[optB88-vdW] Ni2ScGe2 (nickel scandium germanide) (space group I4/mmm): volume = 15.4 Å³/atom
[r2SCAN] In2AlNSb2 (space group P3m1), at 4 GPa: volume = 24.4 Å³/atom
[PET-OMAD-S (machine-learned potential)] Y-Hf-Zn compound YHfZn4 (space group P4/mmm): volume = 17.3 Å³/atom
[PET-OMat-S (machine-learned potential)] CdIn2SnN4 (cadmium indium tin nitride) (space group I-42m): volume = 16.1 Å³/atom